Calculated properties

RuAl [Pm-3m, cubic], lithium diffusion via vacancies, occupying the Al lattice site, associated with a missing Al atom by r2SCAN (remark: this method missed its lab check; a structure wasn't relaxed in its final electronic state; an upper bound; the vacancy wasn't relaxed in its final electronic state) => activation energy of diffusion at a fixed vacancy concentration 2.92 eV